First-principles data

MS2 gives titanium orthosilicate in #5 (remark: doubtful) a harmonic average of the effective mass of holes over crystal directions of 1.696 m₀. RPBE predicts that TiSiC2 in P3m1 (+2.4% biaxial strain in the (0001) plane) has a harmonic average of the effective mass of holes over crystal directions of 0.409 m₀, an E_strained − E_unstrained of 11.88 meV/atom and an average of the two in-plane principal stresses (tension taken as positive) of 6.719 GPa. PBE+U predicts that Ba2SrTi3O9 in Cm (+0.5% biaxial strain in the (001) plane) (remark: doubtful) has a harmonic average of the effective mass of holes over crystal directions of 1.157 m₀, an E_strained − E_unstrained of 0.750 meV/atom and an average of the two in-plane principal stresses (tension taken as positive) of 1.806 GPa. DFT (PBEsol) gives ScInAl2O6 in #146 a harmonic average of the effective mass of holes over crystal directions of 2.086 m₀. GFN1-xTB (tight binding) predicts that bronze-phase titania ((001) biaxial strain, ε = +0.8%) (remark: doubtful) has a harmonic average of the effective mass of holes over crystal directions of 3.128 m₀. Measurements on unstrained TiO2 (anatase, I41/amd) find a hole mass of 0.8 m_e. r2SCAN meta-GGA gives GeSiO4 in #216 (remark: doubtful) a harmonic average of the effective mass of holes over crystal directions of 1.721 m₀. WC predicts that LaBiAl2O6 in R32 (+3.38% shear strain between [1-100] and [0001]) (remark: doubtful: the cells may differ in a second way, such as a distortion that only some of them made, so their differences needn't come from the stated change) has a harmonic average of the effective mass of holes over crystal directions of 1.276 m₀, an E_strained − E_unstrained of 3.413 meV/atom and a τ_shear of 3.287 GPa. DFT-LDA gives YGaAlN3 in #156 (remark: doubtful) a harmonic average of the effective mass of holes over crystal directions of 1.022 m₀.